Sn₂Ti₂SSe₇ (P3m1, #156), uniaxial strain ∥ [112̄0]: +2.4%; HSE; calculated min. direct gap 0.742 eV
SnPtS₄ (C2/m, #12), -1% biaxial strain parallel to (100); PBE+D3(BJ); calculated min. direct gap 1.297 eV
Sn3Ge5Se7Te (Pm), +1.8% shear strain between [100] and [010]; rev-vdW-DF2; calculated min. direct gap 0.566 eV
MgCaZnO₃ (P3m1, #156); GGA-PBEsol; calculated min. direct gap 1.800 eV
ZnIn₂SiO₆ (R3̄, #148), +3% biaxial strain parallel to (0001); HSE06@PBE; calculated min. direct gap 2.801 eV
hexagonal GeSb4Te7 (P-3m1), +2.4% biaxial strain in the (0001) plane; GLLB-SC; calculated min. direct gap 0.366 eV
Mg₃Hf₂O₇ (Cmc2₁, #36); PBE0@PBE; calculated min. direct gap 6.978 eV
MgHg₅S₆ (Cm, #8); B3LYP+D3(BJ); calculated min. direct gap 1.103 eV
La₂ScAlO₆ (P4/mmm, #123), at 4 gigapascals; mBJ; calculated min. direct gap 3.518 eV
pyrochlore LHO; r²SCAN; calculated min. direct gap 4.972 eV
Pb₂AlTaO₆ (P4/mmm, #123), biaxially strained by +1% in the (001) plane, cell otherwise fixed; GGA-PBEsol; calculated min. direct gap 1.534 eV
HfSTe, free-standing 2D crystal, biaxially strained in plane by +2.25%; GGA-PBE; calculated min. direct gap 0.905 eV
SnSiO4 (P2), +1.5% uniaxial strain along [010]; HSE06@PBE; calculated min. direct gap 4.562 eV
Cs₄BaBr₆ (R3̄c, #167), uniaxial strain ∥ [112̄0]: +2.4%; HSE06@PBE; calculated min. direct gap 5.340 eV
zinc-blende ZnS (F-43m), +1% biaxial strain in the (111) plane, other dimensions held; GGA-PBEsol; calculated min. direct gap 1.956 eV [measured: ZnS (sphalerite, F-43m): band gap 3.8 eV (p-type)]
Sn₃Ge₃Si₆N₁₆ (P1, #1), -1.5% biaxial strain parallel to (010); HSE06@PBE; calculated min. direct gap 4.194 eV